NH2/H-terminated GaN(10-10) surface, with one NH2 atop every topmost Ga and one H atop every topmost N, recoil ejection of NH2 from the surface, 0.99 nm² cell, 0 K, one simulation of a 4.192 eV kick along the outward normal to the whole NH2 unit, which is anchored by 1 N-Ga bond and whose N sits 0.73 Å below the top atom by r2SCAN molecular dynamics → maximum atomic displacement in the slab as the NH2 clears the surface 0.51 Å